Calculated properties

Within LC-ωPBE-D3(BJ)/SMD//B3LYP-D4, the HCl-assisted H2O2 oxidation of the Si-Si bond of the Si model cluster SiH2(OH)-SiH3 in aqueous solution (stepwise oxidation by 1 molar preassociated etchant with 3 added explicit waters) (remark: this method missed its lab check) is found to have a free energy of the pre-reaction complex with respect to the isolated reactants at 25 °C of 20.1 kJ mol⁻¹, a relative Gibbs energy of TS1 (Si-O bond forming and H transfer, 25 °C, separated reactants taken as zero) of 34.9 kJ mol⁻¹, a G(first intermediate, adduct) − G(separated reactants) at 25 °C of 35.0 kJ mol⁻¹, a Gibbs free energy change from the separated reactants to the second intermediate, an adduct, at 25 °C of 42.5 kJ mol⁻¹, a Gibbs energy of the third transition state relative to the separated reactants (2 Si-O bonds form, Si-Si breaks, O-O breaks and H transfer, 25 °C) of 112.5 kJ/mol and a ΔG of the product complex vs. separated reactants (25 °C) of -521.4 kJ mol⁻¹.
Within HISS, Sc on Si's site next to vanadium (V, which isn't a vacancy) on Si's site in 4H-SiC in P63mc (on the quasi-cubic site of Si and the quasi-cubic site of Si, net spin 0 μB at charge 0 and 1 μB at charge -1, in a metastable form at charge 0) (remark: such values missed their lab check) is found to have a reorganization energy in charge state 0, from the optimized geometry of charge state -1 of 0.40 eV, a Huang–Rhys factor for lattice relaxation after the charge-state change -1 → 0, evaluated in charge state 0 of 4.5, a ħω_eff, charge state q = 0, along the 0/-1 configuration coordinate of 82 meV, a reorganization energy in charge state -1, from the optimized geometry of charge state 0 of 0.40 eV, a Huang–Rhys factor for lattice relaxation after the charge-state change 0 → -1, evaluated in charge state -1 of 4.6 and a ħω_eff, charge state q = -1, along the 0/-1 configuration coordinate of 81 meV.
Within harmonic transition-state theory on RPBE//rev-vdW-DF2, the surface reaction CH3CH2C_ads → CH3CHC_ads + H_ads on Ti5Si3(0001), Si/Ti termination (remark: the program warned about an electronic state; the barrier may be too low, as DFT didn't follow the whole path) is found to have a log10 of the forward rate constant in s⁻¹ at 200 °C of 5.2, a log10 of the forward rate constant in s⁻¹ at 300 °C of 6.6, a log10 of the forward rate constant in s⁻¹ at 400 °C of 7.6 and a log10 of the reverse rate coefficient in s⁻¹ per surface site at 300 °C, for unit coverages of the reacting species of 1.0.
Within r²SCAN with a full core hole, an O atom (neighbours Zn at 2.10 Å (which has 4 O), In at 2.19 Å (5 O), Zn at 2.21 Å (5 O), In at 2.30 Å (6 O); 2.35 Å from the defect) at an O vacancy (charge +2; the missing O was bonded to 2 In and 2 Zn; nearest metals Zn at 2.1 Å, In at 2.3 Å, Zn at 2.5 Å, In at 3.0 Å and In at 3.6 Å) in amorphous In-Zn oxide (In:Zn = 1:1) (1 eV broadening, energy scale calibrated to ZnO's measured peak) (remark: such values missed their lab check; a learned potential made the glass; includes a lasting rearrangement of the glass) is found to have an E_onset (O K-edge, σ = 0.25 Mb) of 531.13 eV, a centroid energy of the O K-edge absorption spectrum between 528 and 548 eV of 537.85 eV, a photon energy of the 1st of 2 absorption maxima at the oxygen K edge of 532.9 eV and an O K-edge absorption peak energy (2nd of 2 peaks) of 539.3 eV.
Within optB88-vdW//rev-vdW-DF2, the bond-breaking step HCHO* → CH2* + O* on chlorine-precovered iridium (111), 7.8 Cl nm⁻² (in-plane cell area 1.03 nm²) (remark: the same calculation in rev-vdW-DF2 missed its lab check on clean surfaces' barriers; the layer rearranges into a higher form than its reference, and a lower one may exist; the barrier may be too high, as the path starts above the reactants' lowest state; the search may have missed a lower arrangement of the layer; a lower path, on which other bonds change too, may exist) is found to have an Ea,rev (from separately adsorbed products) of 1.40 eV.
One impact of a neutral 25 eV Ar atom on Si(111), with one H on each top Si atom, after 7.8 exchanges per nm² of H for F (incident along the normal, on a line that passes 1.72 Å from F 1.6 Å above the top and 1.72 Å from Si at the top, slab at 0 K, depths below the host's highest atom, negative above it) was studied in r²SCAN molecular dynamics (remark: one trajectory, not a mean), where its potential energy change ΔV at 39.3 fs along the trajectory equals 14.05 eV, its potential energy change ΔV at 45.3 fs along the trajectory equals 13.58 eV, its potential energy change ΔV at 109.6 fs along the trajectory equals 17.67 eV, its potential energy change ΔV at 157.6 fs along the trajectory equals 16.00 eV, its potential energy change ΔV at 205.6 fs along the trajectory equals 14.63 eV and its potential energy change ΔV at 253.6 fs along the trajectory equals 14.61 eV.
Within r2SCAN, the B_Si-Ge_Si complex in alpha-quartz silica (M_tot = 1 μ_B at q = -2, M_tot = 0 μ_B at q = -3, metastable state at q = -2) (remark: it has rearranged away from the named sites; one charge is never the lowest (negative U); the pair isn't bound at some charges; an unsure charge correction) is found to have an offset ΔQ of the potential energy curve minima for charge states -2 and -3 of 2.68 amu^½ Å and a maximum atomic displacement between charge states -2 and -3 of 0.27 Å.
Within DD-PBE0 on HSE06 geometries, the Bi_Ge-V_Ge complex in germanium (at the measured lattice, charge 0, spin 1/2, about Cs symmetry, nucleus: Ge with 4 Ge at 2.45 to 2.46 Å, 4.18 Å from the atom with the most spin, mean of 2 alike) (remark: probably depends on the cell's size; sensitive to the k-mesh; rough, as it's sensitive to the k-mesh; the isotropic part lacks core polarization) is found to have an isotropic ⁷³Ge hyperfine constant of -3.02 MHz and a uniaxial part (A∥ − A_iso)/2 of the Ge-73 hyperfine tensor of -1.76 MHz.